Ge, Mg_{Ge} defect, defects of charge -2 at 1×10²⁰ cm⁻³, 300 K, single-mode relaxation time approximation, no scattering by free electrons or holes by HSE06 (partly with r2SCAN force constants) + T-matrix and Boltzmann transport (remark: the same calculation in r2SCAN missed its lab check on dopants that give free carriers) -> upper cutoff frequency for 50% of the cumulative phonon thermal conductivity 1.1 THz, phonon mean-free-path threshold below which 50% of heat conduction occurs 610 nm
cubic AsGa (space group F-43m, cubic), substitutional Mg solute on the Ga site at a coherent (111) twin boundary, rotation-type twin, total supercell charge -1 by r2SCAN (VASP) -> Bader charge of Mg at the site nearest the fault plane 1.5 e, d_min(Mg–As) at the site closest to the fault plane 2.538 Å, distance of the Mg atom from its nominal position when occupying the site nearest the fault plane 0.02 Å, magnesium Bader net charge away from the fault (bulk-like site) 1.5 e, minimum Mg–As distance far from the fault plane 2.534 Å, Mg off-site displacement (far from the fault plane) 0.00 Å
hydroxylated (-111) face of monoclinic-phase HfO2 bearing 2.3 terminal and 2.3 bridging OH groups per square nanometer, C atom (bonded to 2 C and N) of intact adsorbed aniline, at a coverage of 0.76/nm² by r2SCAN ΔSCF on r2SCAN+rVV10 geometries (remark: its lab check passed, but had no case like this) -> C 1s core-level binding energy (CLBE, from the surface's pre-adsorption vacuum level, aligned to one measured peak) 291.09 eV
gas-phase reaction Ge(NEtMe)4 + H2O → Ge(NEtMe)3(OH) + HNEtMe by ωB97M(2)//PBE0-D3(BJ) (remark: not checked against measurements; the barrier from the reactants' complex may be much higher) -> enthalpy of activation at 298 K (one step, relative to separated reactants) 71.3 kJ mol⁻¹
Sr5Ti4O13 member of the Ruddlesden-Popper homologous series, (001) film at +1% biaxial strain, space group Cmc21, the ideal Ruddlesden-Popper cell's axes a ≤ b, single domain at 0 K and fixed strain by r2SCAN+rVV10 with PBEsol's Born charges and ε∞ (remark: this method missed its lab check; functionals disagree on how polar it is; the cell is polar, so this may be a frozen ferroelectric's response; its symmetry isn't settled) -> directionally averaged static relative permittivity ε_r 169, total (electronic + ionic) out-of-plane dielectric constant 41.1, static dielectric constant along a 233, static ε_r along b 233, static relative permittivity along the c axis 41.1
H + ZrF4 → HF + ZrF3 (abstraction, gas phase) by r2SCAN-D4//ωB97X-D3(BJ) (remark: the same calculation in ωB97M-V missed its lab check on transition metals' reaction enthalpies) -> heat of reaction ΔH at 298 K 96.1 kJ mol⁻¹
bare Ru(0001), bis(ethylcyclopentadienyl)ruthenium adsorbed on a full inhibitor layer of 3-hexyne (bound by hexyne → C6H9* + ½ H2; 3.2 per nm²), less one molecule per cell,, 1.57 nm² cell by transition-state theory on rev-vdW-DF2//r2SCAN+rVV10 (remark: not checked against measurements; with estimated vibrations) -> Arrhenius E_des for intact molecular desorption at 250 °C 0.55 eV, decadic logarithm of the molecular desorption rate constant in s⁻¹ at 150 °C 11.7, decadic logarithm of the molecular desorption rate constant in s⁻¹ at 250 °C 13.0
hydroxylated m-ZrO2(-111) surface (4.5 bridging OH/nm²), reaction O-H* + Ru(EtCp)2 → O-Ru(EtCp)* + EtCpH (Ru(EtCp)2 = bis(ethylcyclopentadienyl)ruthenium) at a full inhibitor layer of bis(dimethylamino)dimethylsilane (bound by SiMe2(NMe2)2 + H* → SiC4H12N* + C2H7N; 2.3 per nm²), less one molecule per cell,, surface cell area 1.33 nm², p = 10 Pa by transition-state theory on optB88-vdW//r2SCAN+rVV10 (remark: not checked against measurements; with estimated vibrations) -> Arrhenius activation energy E_a with the adsorbed state as initial state, T = 250 °C 2.53 eV, decadic logarithm of the rate coefficient in s⁻¹ for reaction out of the adsorbed state at 250 °C -11.9, common logarithm of the rate coefficient for the reverse process (per second) at 250 °C 5.0, log10 of the probability of reaction per gas-surface collision at 250 °C -17.8
the reaction B2* → 2 B* on Al-terminated Al3Ta(110) by harmonic transition-state theory on rev-vdW-DF2 (remark: this method missed its lab check on barriers) -> log10 of the forward rate coefficient in s⁻¹ at 200 °C -9.2, log10 of the forward rate coefficient in s⁻¹ at 300 °C -5.3, log10 of the forward rate coefficient in s⁻¹ at 400 °C -2.5, log₁₀(k_−1/s⁻¹), reverse step, per site with θ = 1 for each reacting adsorbate, T = 300 °C 9.0
wurtzite ZnO with Be on 8.33% of the cation sites, (0001) film at +2% biaxial strain, one quasi-random Zn44Be4O48 cell by r2SCAN meta-GGA (remark: not checked against measurements) -> low-frequency dielectric constant for E ⊥ c, clamped cell 9.22, ε_33^S (static) 10.09
clean (10-10) surface of AlN by r2SCAN ΔSCF on r2SCAN+rVV10 geometries (remark: its lab check passed, but had no case like this; its calibration, in a metal, may not carry over) -> binding energy E_b of the 2p3/2 level of interior aluminum approximately 4 Å deep (with respect to the vacuum level, aligned to one measured peak) 77.53 eV
amorphous Al2O3 surface with an OH density of 7.2 nm⁻², reaction O-[C2H6ClSi]* + MoCl5 → O-MoCl4* + [C2H6ClSi]Cl at a full inhibitor layer of dichlorodimethylsilane (bound by SiMe2Cl2 + H* → SiC2H6Cl* + HCl; 3.6 per nm²), less one molecule per cell,, surface cell area 1.11 nm², p = 10 Pa by transition-state theory on rev-vdW-DF2//r2SCAN+rVV10 (remark: not checked against measurements; an unconfirmed saddle; one patch of a glass that a learned potential made; the slab has a lower form; with estimated vibrations) -> decadic logarithm of the rate coefficient in s⁻¹ for reaction out of the adsorbed state at 400 °C 0.2